Calculated properties

gaseous RhCp(CO)⁺, doublet, cation of: carbonyl(cyclopentadienyl)rhodium / ωB97X-D3(BJ) / Hirshfeld partial charge on rhodium: 0.48 e / Hirshfeld charge of the cyclopentadienyl ligand: 0.39 e / Hirshfeld charge on the CO ligand: 0.13 e / Hirshfeld spin population on the Rh atom: 0.66 / cyclopentadienyl ligand spin population from Hirshfeld analysis: 0.29 / spin population (Hirshfeld) of coordinated CO: 0.06
gaseous RhBr2⁻, triplet, anion of: rhodium dibromide / ωB97X-D3(BJ) / Hirshfeld partial charge on rhodium: -0.02 e / q_Hirshfeld per Br atom: -0.49 e / Hirshfeld spin population on the Rh atom: 1.82 / Hirshfeld Nα − Nβ for each Br atom: 0.09
gaseous RhBr4, name: rhodium tetrabromide / ωB97X-D3(BJ) / Hirshfeld partial charge on rhodium: 0.39 e / algebraically smallest Hirshfeld charge of an individual bromine atom: -0.13 e / Hirshfeld charge of the most positive bromine atom: -0.06 e / Hirshfeld spin population on the Rh atom: 0.58 / lowest Hirshfeld spin population (Nα − Nβ) on one Br atom: 0.05 / maximum Hirshfeld net spin (α − β) at any one bromine centre: 0.16
gaseous RhMeCl2, name: dichloro(methyl)rhodium / ωB97X-D3(BJ) (remark: a ground state's spin is unsure) / Hirshfeld partial charge on rhodium: 0.47 e / methyl ligand charge (Hirshfeld): 0.00 e / q_Hirshfeld per Cl atom: -0.24 e / Hirshfeld spin population on the Rh atom: 1.61 / integrated Hirshfeld spin density on the methyl group: -0.02 / Hirshfeld Nα − Nβ for each Cl atom: 0.20